formula & symmetry & theory & remark & magnetic moment [μB per atom] \\
\hline
monoclinic Mo2O8Zr & C2/c, No. 15 & r²SCAN+rVV10 & - & 0.00 \\
Cu16Se32Si8Sr7V & P1, No. 1 & r²SCANh & the magnetic order is undecided & 0.05 \\